Calculated properties

Sn on Mo's site beside a vacancy of S in free-standing monolayer 2H-MoS2 by r2SCAN+rVV10 (remark: not checked against measurements) => formation energy when neutral (from α-Sn, bcc Mo and α-S) 7.06 eV
hydroxylated m-ZrO2(-111) (4.5 bridging OH nm⁻²) after exchange of 4.5 OH nm⁻² for Cl, reaction OH(surface) + 1/2 Cl2(g) → Cl(surface) + 1/2 O2(g) + 1/2 H2(g), in-plane supercell area: 1.33 nm2 by r2SCAN+rVV10 (remark: not checked against measurements) => mean energy change of the reaction on going from zero to this coverage 1.17 eV